Calculated properties

Compound & Symmetry & Theory & Perceptual lightness L* & CIELAB a* (+ red, − green) & b* (CIELAB color) & CIELAB chroma \\
\hline
In3Sn & I4/mmm & r²SCAN & 95 & 0.00 & 0.00 & 0.00 \\